Simulation summary

At the rev-vdW-DF2 level, In_6 on hydroxylated monoclinic HfO₂(-111) (2.3 terminal, 2.3 bridging OH per nm²) (no reaction with the surface) (remark: the same calculation in r2SCAN+rVV10 missed its lab check; the flat form isn't level) shows an energy difference between heaped or upright and flat-lying structures (former minus latter) of -0.48 eV.